1. interstitial H near the a-HfO2/a-In2O3 interface, host a-In2O3, depth from interface 2: 1.7 Å, bonded neighbors: 1 O at q = +1, 2 In at q = -1: TASK (remark: one site in one model; one charge is only metastable; the same calculation in HSE06 missed its lab check) (+1/-1) charge transition level above the a-In2O3 VBM 3.35 eV